We ran r2SCAN+rVV10 on one Ne atom in amorphous SiBCN with 8% H (modelled as Si28B24N54C8H10) (at one cell's bottleneck, in a ring of 3 Si, 4 B, 1 C and 6 N atoms, centred 1.41 Å from the nearest atom of the undisturbed glass, closest contact Ne to H 1.88 Å) (remark: not checked against measurements; the glass is a bond-switching model) and found that its activation energy of permeability (peak of the lowest-barrier path across the glass, gas-phase reference) is 0.77 eV, its energy barrier for diffusion along the easiest path through the glass (highest point minus lowest-energy site) is 0.93 eV and its zero-point contribution to the permeation barrier is 0.03 eV.
When the Fd-3m germanium host with silicon impurities at 3.12% occupancy of the Ge site (1.4×10²¹ cm⁻³) (periodic array of neutral dopants, at the undoped r2SCAN lattice, no spin-orbit coupling, conduction band edge taken at L) is calculated with TASK on r2SCAN geometries (remark: not checked against measurements), the impurity potential seen by electrons 0.03 eV from EC at a crystal momentum transfer of 1.11 Å⁻¹ (rms matrix element × V_cell) is 28 eV Å³.
We ran r2SCAN on PBEsol geometries on Si randomly substituted for Ti in cubic TiC (Fm-3m) (5.8 per 100 lattice sites, or 12% of the Ti sites) and found that its g(EF), electronic density of states per atom at the Fermi level is 0.13 states/(eV atom).
When the reaction RuCp2 → C10H9Ru* + H* (by C-H scission; RuCp2 = bis(cyclopentadienyl)ruthenium) on clean (110) surface of tungsten (1.13 nm² cell, gas at 10 Pa) is calculated with transition-state theory on r2SCAN+rVV10 (remark: this method missed its lab check on sticking probabilities; crowded by its periodic images; the adsorbed molecule has a nearly broken bond; with estimated vibrations), the Arrhenius activation energy for reaction from the adsorbed state (250 °C) is 0.06 eV, the log10 of the attempt frequency for reaction from the adsorbed state in s⁻¹ at 250 °C is 13.1 and the decadic logarithm of the rate coefficient in s⁻¹ for reaction out of the adsorbed state at 250 °C is 12.5.
When Re single atom on freestanding graphene with a V6 hole (one C6 ring removed) edged by 6 substitutional O atoms is calculated with HSE06+rVV10 on r2SCAN+rVV10 geometries (remark: the same calculation in r2SCAN+rVV10 missed its lab check), the energy relative to an adatom on the pristine sheet at the transition state for passing through is 0.32 eV.
When the gas-phase dissociative ionization e⁻ + Ti(NH2)(NMe2)2 → Ti(NH2)(NMe2)⁺ + NMe2 + 2 e⁻ is calculated with PBE0-D3(BJ)//ωB97X-D3(BJ) (remark: not checked against measurements), the thermochemical threshold at 0 K is 9.45 eV.
We ran transition-state theory on r2SCAN+rVV10 on the reaction HfCl4 → HfCl3* + Cl* at a full inhibitor layer of 1,2,4-triazole (bound by triazole → C2H3N3*; 3.8 per nm²) on clean (0001) surface of ruthenium (1.57 nm² cell, gas at 10 Pa) (remark: not checked against measurements; an unconfirmed saddle; the inhibitors move aside, over an unknown barrier; with estimated vibrations) and found that its Arrhenius activation energy for reaction from the adsorbed state (250 °C) is 0.89 eV, its log10 of the attempt frequency for reaction from the adsorbed state in s⁻¹ at 250 °C is 13.1, its decadic logarithm of the rate coefficient in s⁻¹ for reaction out of the adsorbed state at 250 °C is 4.5, its log10(k_−1/s⁻¹) for the reverse step at 250 °C is 7.1 and its log10 of forward reaction events per site per second at 250 °C, disregarding the reverse reaction is 4.0.
We ran r2SCAN+rVV10 on the reaction Si-F + NH3 → Si-NH2 + HF of one molecule with one Si-F bond in 7 at.% F-doped silica glass (SiOF) modeled as Si36F8O68 (at one 1.58 Å bond picked as typical, with the attacked Si bonded to F at 1.58, O at 1.60, O at 1.61 and O at 1.61 Å, and the leaving F to 1 Si) (remark: not checked against measurements; the glass is a bond-switching model) and found that its energy of the molecular precursor state relative to the gas-phase molecule plus the empty glass is -0.41 eV.
We ran PBEsol on HSE06 geometries on the (F_O–Al_Hf) defect complex in m-HfO2 (charge +1, spin 1/2, on the O site with 3 Hf at a mean 2.08 Å, about C1 symmetry, nucleus: Hf with 7 O at 2.02 to 2.28 Å, 2.12 Å from the atom with the most spin) (remark: a lower, rearranged state exists) and found that its Voronoi spin population of the atom is -0.009 electrons.
We ran harmonic transition-state theory on RPBE//rev-vdW-DF2 on the reaction Al(dmap)(CH3)2* → Al(CH3)2* + dmap* on Al/Ni-terminated NiAl(110) (dmap: 1-dimethylamino-2-propoxide) (remark: DFT didn't follow the whole path) and found that its log10 of the reverse rate constant in s⁻¹ at 300 °C, per site at unit coverages is 6.1 and its common logarithm of the reaction probability per molecule striking the surface from the gas at 300 °C is -16.1.
When the reaction HF(g) → HF(surface, split or whole) on reconstructed fluorinated monoclinic ZrO2(-111) surface bearing F, after adsorption of 4.5 HF/nm² (1.33 nm² cell) is calculated with HSE06//r2SCAN+rVV10 (remark: not checked against measurements; a rebuilt layer, which a real surface needn't reach), the mean reaction energy between zero coverage and this coverage is -0.93 eV and the mean reaction energy between 3.0 nm⁻² and this coverage is -1.46 eV.
When the band of the rock of CH3 bonded to N (the 2nd highest in wavenumber of 3 such; one mode per cell) at the reacting site after the step SiMe3(NMe2) → SiMe3* + NMe2* on p(2×2) asymmetric-dimer phase of bare Si(100) (1.2 nm² cell) is calculated with rev-vdW-DF2 (remark: not checked against measurements; the product may have lower forms), the IIR per cell (E ⊥ surface) is 2.0 km/mol.
We ran r2SCAN on an O atom (bonded to 1 In and 2 Ga; 3.45 Å from the defect) at an O vacancy (charge 0; the missing O was bonded to 1 In, 1 Ga and 2 Zn; nearest metals Ga at 1.7 Å, In at 1.8 Å, Zn at 2.5 Å, Zn at 2.6 Å and Ga at 3.4 Å) in amorphous InGaZnO4 generated with a cooling rate of 270 K/ps (remark: such values missed their lab check; a learned potential made the glass) and found that its ¹⁷O C_Q is 4.92 MHz and its EFG asymmetry parameter η is 0.47.
When ion-pair production in the gas phase (e + Zr(NH2)3 → Zr(NH2)2⁺ + NH2⁻ + e) is calculated with CCSD(T)//ωB97X-D3(BJ) (remark: not checked against measurements), the thermochemical threshold at 0 K is 9.85 eV.
When the reaction CH2CH(CH2)O* → CH2CHCH2* + O* on Rh(211) is calculated with rev-vdW-DF2, the dTS(C-O), breaking bond is 1.84 Å, the rigid-slab imaginary frequency at the first-order saddle point, given as a positive number is 391 cm^-1, the Q_ads^TS (Bader, net) is -0.71 e and the ZPE(TS) − ZPE(reactant state) is -0.05 eV.
When the reaction Si-Si + HF → Si-F + H-Si of one molecule with one Si-Si bond in amorphous Si40O70 cell representing SiOₓ at x = 1.75 (at one 2.38 Å bond picked as typical, with the attacked Si bonded to 3 O and 1 Si, and the leaving Si to 3 O and 1 Si at angles of 109°, 110° and 117° to the bond) is calculated with r2SCAN on r2SCAN+rVV10 geometries (remark: not checked against measurements; the glass is a bond-switching model), the energy of the molecular precursor state relative to the gas-phase molecule plus the empty glass is -0.26 eV.